First-principles data

gas-phase oxidative-addition reaction [Ir(acac)(CO)] + CH$_{3}$CH$_{2}$I → [Ir(C$_{2}$H$_{5}$)(acac)I(CO)], acac: acetylacetonate by transition-state theory with Eckart tunneling on ωB97M-V//ωB97X-D3(BJ) (remark: this method missed its lab check on rates; overstated, as the saddle lies below the reactants; may be far slower at low pressure; backside and radical paths weren't searched) -> log10 of the reaction efficiency k/k$_{coll}$ at 100 °C in the high-pressure limit -0.1, log10 of the reaction efficiency k/k$_{coll}$ at 200 °C in the high-pressure limit -0.8, log10 of the reaction efficiency k/k$_{coll}$ at 300 °C in the high-pressure limit -1.6, log10 of the reaction efficiency k/k$_{coll}$ at 400 °C in the high-pressure limit -2.3